First-principles data

Q: What does rev-vdW-DF2//r2SCAN+rVV10 give for a neutral Bi atom on Ge's site in H-covered Ge(110) (1.36 nm² simulation cell) (remark: r2SCAN+rVV10 missed its lab check)?
A: The segregation energy from the sixth atomic layer to the top atomic layer (negative if favourable) is -0.22 eV, the segregation energy from the sixth atomic layer to the second atomic layer (negative if favourable) is -0.11 eV, the segregation energy from the sixth atomic layer to the third atomic layer (negative if favourable) is -0.01 eV, the segregation energy from the sixth atomic layer to the fourth atomic layer (negative if favourable) is -0.02 eV and the segregation energy from the sixth atomic layer to the top atomic layer, with that site's H gone to the gas as ½ H2 (negative if favourable) is -1.59 eV.

Task: estimate the r2SCAN+rVV10 result for a neutral N atom on Ge's site in H-covered Ge(110) (1.36 nm² cell) (remark: this method missed its lab check).
Answer: segregation energy from the sixth atomic layer to the top atomic layer (negative if favourable) -1.54 eV, segregation energy from the sixth atomic layer to the second atomic layer (negative if favourable) -0.41 eV, segregation energy from the sixth atomic layer to the third atomic layer (negative if favourable) -0.07 eV, segregation energy from the sixth atomic layer to the fourth atomic layer (negative if favourable) -0.04 eV and segregation energy from the sixth atomic layer to the top atomic layer, with that site's H gone to the gas as ½ H2 (negative if favourable) -1.64 eV

Task: estimate the rev-vdW-DF2//r2SCAN+rVV10 result for a neutral Be atom on In's site in clean InN (10-10) facet (1.61 nm² simulation cell) (remark: r2SCAN+rVV10 missed its lab check; may include the trapping of the dopant's carrier).
Answer: segregation energy from the sixth atomic layer to the top atomic layer (negative if favourable) -1.48 eV, segregation energy from the sixth atomic layer to the second atomic layer (negative if favourable) -0.53 eV, segregation energy from the sixth atomic layer to the third atomic layer (negative if favourable) -0.23 eV and segregation energy from the sixth atomic layer to the fourth atomic layer (negative if favourable) 0.00 eV

Q: What does r2SCAN+rVV10 give for a neutral Ge atom on In's site in clean InN (10-10) facet (1.61 nm² simulation cell) (remark: this method missed its lab check)?
A: The segregation energy from the sixth atomic layer to the top atomic layer (negative if favourable) is -0.06 eV, the segregation energy from the sixth atomic layer to the second atomic layer (negative if favourable) is -0.72 eV, the segregation energy from the sixth atomic layer to the third atomic layer (negative if favourable) is 0.06 eV and the segregation energy from the sixth atomic layer to the fourth atomic layer (negative if favourable) is -0.15 eV.

Q: What does rev-vdW-DF2//r2SCAN+rVV10 give for a neutral Te atom on Sb's site in clean AlSb (110) facet (1.61 nm² simulation cell) (remark: r2SCAN+rVV10 missed its lab check; may include the trapping of the dopant's carrier; the reference's carrier lies at the surface, so it depends on that one's depth)?
A: The segregation energy from the sixth atomic layer to the top atomic layer (negative if favourable) is -0.63 eV, the segregation energy from the sixth atomic layer to the second atomic layer (negative if favourable) is -0.10 eV, the segregation energy from the sixth atomic layer to the third atomic layer (negative if favourable) is -0.25 eV and the segregation energy from the sixth atomic layer to the fourth atomic layer (negative if favourable) is -0.19 eV.

Task: estimate the r2SCAN+rVV10 result for a neutral Sb atom on Ge's site in Cl-covered Ge(110) (1.36 nm² simulation cell) (remark: this method missed its lab check; includes the strain of a crowded layer).
Answer: segregation energy from the sixth atomic layer to the top atomic layer (negative if favourable) -0.58 eV, segregation energy from the sixth atomic layer to the second atomic layer (negative if favourable) -0.44 eV, segregation energy from the sixth atomic layer to the third atomic layer (negative if favourable) -0.09 eV, segregation energy from the sixth atomic layer to the fourth atomic layer (negative if favourable) -0.07 eV and segregation energy from the sixth atomic layer to the top atomic layer, with that site's Cl gone to the gas as ½ Cl2 (negative if favourable) -0.24 eV

Q: What does HSE06-D3(BJ)//r2SCAN+rVV10 give for a neutral Si atom on Al's site in clean AlSb (110) facet (1.61 nm² simulation cell) (remark: r2SCAN+rVV10 missed its lab check; its electronic state is in doubt)?
A: The segregation energy from the sixth atomic layer to the top atomic layer (negative if favourable) is -0.83 eV, the segregation energy from the sixth atomic layer to the second atomic layer (negative if favourable) is -0.40 eV, the segregation energy from the sixth atomic layer to the third atomic layer (negative if favourable) is -0.37 eV and the segregation energy from the sixth atomic layer to the fourth atomic layer (negative if favourable) is -0.22 eV.

Task: estimate the ωB97M-V//r2SCAN+rVV10 result for a neutral N atom on As's site in clean GaAs (110) facet (1.35 nm² simulation cell) (remark: r2SCAN+rVV10 missed its lab check).
Answer: segregation energy from the sixth atomic layer to the top atomic layer (negative if favourable) -0.29 eV, segregation energy from the sixth atomic layer to the second atomic layer (negative if favourable) -0.37 eV, segregation energy from the sixth atomic layer to the third atomic layer (negative if favourable) 0.09 eV and segregation energy from the sixth atomic layer to the fourth atomic layer (negative if favourable) -0.04 eV